Calculated properties

Formula; System; Method; Remark; Log10 of the forward rate constant in s⁻¹ (200 °C); Log10 of the forward rate constant in s⁻¹ (300 °C); Log10 of the forward rate constant in s⁻¹ (400 °C)
reaction Ir(EtCp)(cod)* → Ir(cyclo[CCH2CH2CHCHCH2CH2CH])(EtCp)* + H* on Ir(211) precovered with 7.7 NH per nm²; 1.82 nm² cell, cod: 1,5-cyclooctadiene; harmonic transition-state theory on optB88-vdW//rev-vdW-DF2; "the same calculation in rev-vdW-DF2 missed its lab check on clean surfaces' barriers; an adsorbed state may be short-lived; may be too fast, as any rise to the separated fragments isn't counted"; 3.5; 5.1; 6.3